DFT results

compound	symmetry	functional	bulk modulus [GPa]
YOF	Pnma	r²SCAN	129
magnesium rhodium germanide (MgRh4Ge6)	I-42m	r²SCAN	144
Sr2MnSbO6	I4/m	r2SCAN+U	150
dysprosium molybdenum oxide (Dy5Mo2O12)	C2	r2SCAN+U	168
CsMo3Se3	P63/m	r2SCAN+rVV10	36
strontium iron silver phosphide (SrFeAgP)	P4/nmm	r²SCAN	58
Cr3Te2S2	C2/m	r²SCAN	63
PbTe2	I4/mcm	r2SCAN+rVV10	44
magnesium hafnium tungsten oxide (MgHfWO6)	P42nm	r²SCAN	185
LaMo3(BO3)4	R32	r2SCAN+U	166
strontium yttrium telluride (SrY5Te6)	C2/m	r2SCAN+rVV10	62
LaRh2GaP	P4/nmm	r²SCAN	148